- interstitial H near the interface of SiO2 on 4H-SiC(1-100), 1.8 Å into the amorphous SiO2 from interface 2, bonded to 1 O at charge +1, bonded to 1 O at charge -1: HISS (remark: one site in one model; involves a charge that breaks a bond of the interface's own; the H stays a proton, with its electrons on the stack's own atoms; the same calculation in HSE06 missed its lab check) defect level (+1/0) above E_V of 4H-SiC 1.13 eV, defect level (0/-1) above E_V of 4H-SiC 1.98 eV